1. intergranular diffusion of Al_i along the (112)[1-10] symmetric tilt CSL boundary (Σ = 3) in the CsCl-type phase of NiAl: RPBE (remark: not checked against measurements; a path might leave an antisite behind; the defect's lowest form includes an antisite, and might come apart) migration barrier along the easiest direction, referenced to bulk 0.54 eV, migration barrier in the easiest direction minus the bulk's, plus the segregation energy -0.75 eV